Computed values

W3Fe3C (Fd-3m)
functional: r2SCAN, for the best-conducting or the mean polarisation
remark: above a zero of ε1 at 0.55 eV that is too damped to count
energy of the lowest-lying plasmon mode for the most conducting or the mean polarization: 23.75 eV

CdNi$_4$Tm (F$\bar{4}$3m, cubic)
functional: r2SCAN, for the best-conducting or the mean polarisation
remark: above a zero of ε1 at 0.39 eV that is too damped to count
energy of the lowest-lying plasmon mode for the most conducting or the mean polarization: 9.02 eV

Ge$_2$OZr$_6$ (P4/mnc, tetragonal)
functional: r2SCAN, for the best-conducting or the mean polarisation
remark: above a zero of ε1 at 0.33 eV that is too damped to count
energy of the lowest-lying plasmon mode for the most conducting or the mean polarization: 16.73 eV

CoGaMn$_2$ (Imm2, orthorhombic)
functional: r2SCAN, for the best-conducting or the mean polarisation
remark: above a zero of ε1 at 0.97 eV that is too damped to count
energy of the lowest-lying plasmon mode for the most conducting or the mean polarization: 15.28 eV

ordered Zr$_{0.25}$Ti$_{0.75}$N (Cmmm, orthorhombic)
functional: r2SCAN, for the best-conducting or the mean polarisation
energy of the lowest-lying plasmon mode for the most conducting or the mean polarization: 2.78 eV

parkerite-type Bi$_2$Ni$_3$S$_2$
functional: r2SCAN, for the best-conducting or the mean polarisation
remark: above a zero of ε1 at 1.60 eV that is too damped to count
energy of the lowest-lying plasmon mode for the most conducting or the mean polarization: 19.20 eV

LiNiZn$_3$ (Cmcm, orthorhombic)
functional: r2SCAN, for the best-conducting or the mean polarisation
energy of the lowest-lying plasmon mode for the most conducting or the mean polarization: 13.17 eV

ScZrRu2 (Fm-3m)
functional: r2SCAN, for the best-conducting or the mean polarisation
remark: above a zero of ε1 at 1.22 eV that is too damped to count
energy of the lowest-lying plasmon mode for the most conducting or the mean polarization: 11.71 eV

δ-TaN (Fm-3m)
functional: r2SCAN, for the best-conducting or the mean polarisation
remark: above a zero of ε1 at 4.35 eV that is too damped to count
energy of the lowest-lying plasmon mode for the most conducting or the mean polarization: 17.70 eV

Ta6RhAu (Pm-3)
functional: r2SCAN, for the best-conducting or the mean polarisation
remark: above a zero of ε1 at 0.73 eV that is too damped to count
energy of the lowest-lying plasmon mode for the most conducting or the mean polarization: 18.41 eV

Zr6CuBi2 (P-62m)
functional: r2SCAN, for the best-conducting or the mean polarisation
remark: above a zero of ε1 at 0.82 eV that is too damped to count
energy of the lowest-lying plasmon mode for the most conducting or the mean polarization: 16.45 eV

V5C2 (C2/m)
functional: r2SCAN, for the best-conducting or the mean polarisation
remark: above a zero of ε1 at 0.11 eV that is too damped to count
energy of the lowest-lying plasmon mode for the most conducting or the mean polarization: 22.27 eV